At the DFT (r2SCAN) level, perfect-lattice bcc Mo ((431) planes pulled apart along their normal at 0 K, in-plane lattice constrained, no shear, smallest repeat cell with slip ruled out, positive for tension) shows a normal stress (at 0% strain) of -0.1 GPa, a normal stress (at 3% strain) of 11.5 GPa, a normal stress (at 6% strain) of 20.9 GPa, a normal stress (at 9% strain) of 28.3 GPa, a normal stress (at 12% strain) of 33.8 GPa and a normal stress (at 15% strain) of 37.8 GPa.